Calculated properties

With DFT (PBE), we obtain for cubic perovskite lead titanate a theoretical lowest direct bandgap of 1.692 eV.
Calculations on Cs2LiBiBr6 [Fm-3m] (-1% uniaxial strain along [111]) with DFT (PBEsol) yield a theoretical lowest direct bandgap of 3.212 eV.
Calculations on monoclinic ordered WS0.75Se1.25 [#8] (ordered Cm structure with 55% unlike-atom pairs) with PBE0@PBE yield a theoretical lowest direct bandgap of 2.537 eV.
With rev-vdW-DF2, we obtain for monoclinic ordered MoSe1.25Te0.75 [#6] a theoretical lowest direct bandgap of 0.900 eV.
With HSE06 hybrid DFT, we obtain for a two-dimensional crystal of ordered Zn0.5Cd0.5Cl2 a theoretical lowest direct bandgap of 5.685 eV.
Calculations on orthorhombic GaAlPAs [#25] (-2.4% [010] uniaxial strain) with PBE0@PBE yield a theoretical lowest direct bandgap of 2.576 eV.
Calculations on Li2ZrWO6 [R3] with DFT (PBE) yield a theoretical lowest direct bandgap of 3.200 eV.
With HSE06@PBE, we obtain for a two-dimensional crystal of HfSSe (biaxial strain ε∥ = -1%) a theoretical lowest direct bandgap of 2.529 eV.
Calculations on orthorhombic Ba2SrTi3O9 [#65] (+2.4% [100] uniaxial strain) with LAK yield a theoretical lowest direct bandgap of 2.477 eV.
Calculations on CuAu-ordered GaAlN2 [P-4m2] with GW (G0W0@PBE) yield a theoretical lowest direct bandgap of 4.061 eV.
With HSE06@PBE, we obtain for trigonal Ga2InB3N6 [#156] a theoretical lowest direct bandgap of 1.484 eV.
Calculations on Al3BN4 [Pm] (at 4 GPa) with HSE06@PBE yield a theoretical lowest direct bandgap of 5.682 eV.